Within PBE, SrTaNb₂O₆ (strontium tantalum niobium oxide) (Amm2) is found to have a density of states N(E) averaged over approximately E_F ± 0.2 eV of 0.338 states/eV per atom.
Within PBE+D3(BJ), Cu2SnP2Cl2 (Fmm2) (+1.2% uniaxial strain along [001]) is found to have a density of states N(E) averaged over approximately E_F ± 0.2 eV of 0.331 states/eV per atom, a strain-induced change in total energy of 0.056 meV/atom and a uniaxial stress σ (positive in tension) of 0.169 GPa.
MnMoP₂ (manganese molybdenum phosphide) (P3̄m1) was studied in PET-OMat-S (machine-learned potential), where its frequency of the lowest Γ-point optical mode (negative values denote imaginary frequencies) equals 177.4 cm⁻¹.
TaSi₂C₂Sn (P3m1) was studied in PET-OMat-S (machine-learned potential), where its incompressibility equals 159 GPa.